Calculated properties

silica (C2, no. 5) / r2SCAN+rVV10 / shear modulus G: 29 GPa / elastic modulus (E): 54 GPa; vs measured: SiO2 (amorphous, fused quartz): Young's modulus 73 GPa; SiO2 (amorphous, fused silica): shear modulus 31.2 GPa (listed as c44 of the isotropic solid)
GaP$_6$N$_{11}$ (Cm, no. 8), H in an interstitial position / the study of a defect in DD-RSH-CAM (with r2SCAN+rVV10's lattice and size correction) / H$_i$ donor transition level below the CBM, calculated with DD-RSH-CAM: 0.76 eV / defect acceptor level above the VBM (DD-RSH-CAM): 3.01 eV / DD-RSH-CAM energy separation between the deepest defect level and the nearer of the VBM and CBM: 0.76 eV / DD-RSH-CAM defect formation energy of the +1 hydrogen interstitial at the valence band edge (relative to gaseous H$_2$): -0.99 eV
Zr$_2$Ba$_2$SeS$_5$ (Pmc2$_1$, no. 26) / r2SCAN+rVV10 / density: 4.55 g/cm³ / decomposition energy (negative if stable): 8 meV/atom / crystal binding energy relative to isolated atoms: 5.55 eV/atom
Cs$_2$Na$_{10}$Pt$_{13}$Cu$_{10}$ intermetallic (C2/m, no. 12) / DFT-r2SCAN / formation energy per atom: -0.25 eV/atom